{"compound": "Y₅Ge₃O", "space_group": "P6₃/mcm, No. 193", "system": "scandium incorporated on the yttrium sublattice (8-fold site), 1 in every 20 substituted", "method": "HSE06", "density of states N(E) averaged over approximately EF ± 0.4 eV [states/eV per atom]": 0.329}
{"compound": "Ti8CN4", "space_group": "R-3m", "method": "PBEsol", "density of states N(E) averaged over approximately EF ± 0.4 eV [states/eV per atom]": 0.532}
{"compound": "TaFeCo₄", "space_group": "F-43m, No. 216", "system": "neutral tantalum vacancy defect, periodic cell with 24 atoms", "method": "EV93", "density of states N(E) averaged over approximately EF ± 0.4 eV [states/eV per atom]": 1.120, "spin polarization near the Fermi level [%]": -60.86, "net spin magnetisation per cell [μB]": 31.47, "maximum local spin moment [μB]": 2.800}
{"compound": "CaMgCu", "space_group": "P2₁/c, No. 14", "method": "LDA", "density of states N(E) averaged over approximately EF ± 0.4 eV [states/eV per atom]": 0.557}
{"compound": "Zr4CuC2N", "space_group": "R-3m", "system": "neutral Cu-on-N antisite, 32-atom cell", "method": "BEEF-vdW", "density of states N(E) averaged over approximately EF ± 0.4 eV [states/eV per atom]": 0.454}
{"compound": "rock salt TaC", "system": "zinc incorporated on the tantalum sublattice, 1 in every 27 substituted", "method": "r2SCAN", "density of states N(E) averaged over approximately EF ± 0.4 eV [states/eV per atom]": 0.278}
{"compound": "Ca₆IrAg₅", "space_group": "C2/m, No. 12", "system": "cadmium incorporated on the silver sublattice (next to 8 Ca), 1 in every 15 substituted", "method": "r2SCAN", "density of states N(E) averaged over approximately EF ± 0.4 eV [states/eV per atom]": 0.574}
{"compound": "CaGa₃Al", "space_group": "I4mm, No. 107", "method": "SOGGA", "density of states N(E) averaged over approximately EF ± 0.4 eV [states/eV per atom]": 0.261}